[rev-vdW-DF2] ordered ReSe0.5Te1.5 (space group No. 156): formation energy = 0.16 eV/atom
[PET-OMat-S (machine-learned potential)] Au4AgPdSn2 (space group R3m): volume = 19.1 Å³/atom